Relaxed structures from a DFT study of CoCp2 adsorbed on bare Si0.5Ge0.5(100), with buckled dimers (p(2×2))

They can include metastable forms and reference structures, such as a clean host or a free molecule. Learned potentials proposed many of the starting structures, and made any amorphous part.

A slab (C10CoGe28H26Si28, net moment 1 μB), relaxed in r2SCAN+rVV10 with the first 32 atoms held:
93
Lattice="11.0667 0 0 0 11.0667 0 0 0 31" pbc="T T F"
H 3.598 0.842 5.015
H 9.121 0.841 5.006
H 4.704 1.916 5.021
H 10.257 1.954 5.036
H 0.807 3.582 5.037
H 6.372 3.599 5.017
H 1.93 4.685 5.029
H 7.483 4.721 5.046
H 9.133 6.326 5.044
H 3.584 6.371 5
H 4.724 7.489 5.036
H 10.237 7.505 5.044
H 0.831 9.102 5.049
H 6.342 9.119 5.042
H 1.928 10.234 5.017
H 7.467 10.225 5.018
Ge 2.767 0 5.959
Ge 8.3 0 5.959
Si 0 2.767 5.959
Ge 5.533 2.767 5.959
Ge 2.767 5.533 5.959
Si 8.3 5.533 5.959
Si 0 8.3 5.959
Si 5.533 8.3 5.959
Si 1.383 1.383 7.343
Ge 6.917 1.383 7.343
Si 4.15 4.15 7.343
Ge 9.683 4.15 7.343
Si 1.383 6.917 7.343
Si 6.917 6.917 7.343
Ge 4.15 9.683 7.343
Ge 9.683 9.683 7.343
Si 5.534 0 8.723
Si 2.713 2.824 8.669
Si 0.051 5.513 8.694
Ge 5.548 5.524 8.722
Ge 2.767 8.259 8.745
Si 8.238 8.327 8.686
Ge 0.001 0.027 8.766
Ge 8.347 2.725 8.787
Ge 9.65 6.904 9.949
Ge 4.099 1.423 9.994
Si 1.357 4.135 10.136
Si 6.948 4.145 10.061
Si 1.424 9.693 10.061
Si 9.724 1.378 10.234
Ge 4.183 6.901 10.227
Ge 6.887 9.687 10.179
Si 8.298 5.548 11.34
Ge 5.574 2.769 11.411
Ge 11.051 8.292 11.362
Si 2.775 11.061 11.369
Si 0.057 2.737 11.571
Ge 2.761 5.455 11.617
Si 5.512 8.329 11.647
Ge 8.308 0.025 11.654
Si 6.986 6.857 12.817
Si 1.519 1.353 12.875
Ge 9.588 4.127 12.853
Si 9.696 9.571 12.904
Si 4.05 9.79 12.852
Ge 6.853 1.483 13.021
Ge 1.465 7.046 12.978
Ge 4.073 3.944 13.058
Si 6.192 4.801 13.626
Si 0.705 10.37 13.587
Si 10.493 6.133 13.682
Si 4.946 0.501 14.119
Ge 8.78 7.757 14.241
H 6.809 9.555 14.208
Ge 2.398 8.843 14.434
Ge 7.867 3.252 14.5
Ge 3.127 2.186 14.58
C 6.787 9.925 15.23
H 8.928 10.512 15.488
C 5.568 10.635 15.732
C 7.916 10.482 15.876
H 4.709 10.012 16.009
Co 7.662 8.384 16.204
H 7.985 5.621 16.597
C 6.086 0.443 16.801
C 7.436 0.357 16.87
H 5.528 6.686 16.934
C 7.757 6.547 17.105
C 6.456 7.094 17.306
H 5.454 1.061 17.426
H 8.076 0.926 17.531
C 8.707 7.417 17.746
H 9.777 7.279 17.764
C 6.606 8.313 18.009
C 7.997 8.496 18.302
H 5.815 8.997 18.275
H 8.426 9.345 18.81

A slab (C10CoGe28H26Si28, net moment 1 μB), relaxed in r2SCAN+rVV10 with the first 32 atoms held:
93
Lattice="11.0667 0 0 0 11.0667 0 0 0 31" pbc="T T F"
H 3.598 0.842 5.015
H 9.121 0.841 5.006
H 4.704 1.916 5.021
H 10.257 1.954 5.036
H 0.807 3.582 5.037
H 6.372 3.599 5.017
H 1.93 4.685 5.029
H 7.483 4.721 5.046
H 9.133 6.326 5.044
H 3.584 6.371 5
H 4.724 7.489 5.036
H 10.237 7.505 5.044
H 0.831 9.102 5.049
H 6.342 9.119 5.042
H 1.928 10.234 5.017
H 7.467 10.225 5.018
Ge 2.767 0 5.959
Ge 8.3 0 5.959
Si 0 2.767 5.959
Ge 5.533 2.767 5.959
Ge 2.767 5.533 5.959
Si 8.3 5.533 5.959
Si 0 8.3 5.959
Si 5.533 8.3 5.959
Si 1.383 1.383 7.343
Ge 6.917 1.383 7.343
Si 4.15 4.15 7.343
Ge 9.683 4.15 7.343
Si 1.383 6.917 7.343
Si 6.917 6.917 7.343
Ge 4.15 9.683 7.343
Ge 9.683 9.683 7.343
Si 2.713 2.824 8.676
Si 0.04 5.518 8.702
Ge 5.534 5.532 8.713
Ge 2.767 8.259 8.739
Si 8.246 8.315 8.687
Si 5.547 11.063 8.72
Ge 0.014 0.027 8.769
Ge 8.352 2.715 8.786
Ge 4.091 1.393 9.99
Si 6.954 4.161 10.026
Ge 9.662 6.921 9.983
Si 1.35 4.142 10.137
Si 1.419 9.67 10.063
Si 9.732 1.375 10.242
Ge 4.176 6.908 10.229
Ge 6.897 9.679 10.171
Si 8.267 5.547 11.337
Ge 5.545 2.812 11.366
Ge 11.025 8.337 11.401
Si 2.765 11.052 11.373
Si 0.066 2.737 11.581
Ge 2.695 5.522 11.62
Si 5.524 8.325 11.64
Ge 8.375 11.011 11.648
Si 1.484 1.268 12.84
Ge 9.636 4.214 12.829
Si 7.039 6.93 12.842
Ge 6.911 1.458 12.924
Si 4.015 9.697 12.893
Ge 4.048 4.008 13.008
Ge 1.433 7.112 13.028
Si 9.749 9.548 12.997
Si 4.788 0.677 13.622
Si 10.375 6.324 13.645
Si 6.094 4.972 13.667
Si 0.539 10.547 14.083
H 9.747 1.506 14.201
Ge 7.789 3.336 14.282
Ge 3.108 2.212 14.467
Ge 8.681 7.864 14.457
Ge 2.374 8.864 14.559
C 9.787 1.139 15.222
H 7.646 0.583 15.535
C 11.009 0.418 15.703
C 8.666 0.601 15.899
H 0.81 1.034 15.965
Co 8.953 2.701 16.209
H 8.687 5.473 16.596
C 10.503 10.621 16.788
H 0.066 4.365 16.884
C 9.156 10.727 16.888
C 8.911 4.544 17.102
C 10.205 3.975 17.278
H 0.075 9.999 17.402
H 8.523 10.17 17.565
C 7.959 3.694 17.768
H 6.893 3.852 17.809
C 10.048 2.762 17.99
H 10.833 2.066 18.243
C 8.661 2.606 18.315
H 8.229 1.766 18.836
